With r2SCAN+rVV10, we obtain for the reaction O-H* + Si(nPr)(OMe)3 → O-Si(nPr)(OMe)2* + MeOH (first ligand exchange) on amorphous SiO$_2$ with 4.1 OH/nm² (surface cell area 1.45 nm²) (remark: one patch of a glass that a learned potential made) a d(H–O) at the TS (bond formed) of 1.04 Å, a d(Si–O) at the TS (bond formed) of 2.17 Å, a transition-state interatomic distance of the O–H bond broken in the reaction of 1.47 Å, a transition-state interatomic distance of the Si–O bond broken in the reaction of 1.78 Å and a lower bound on ν$_{imag}$ at the transition state of 264 cm⁻¹.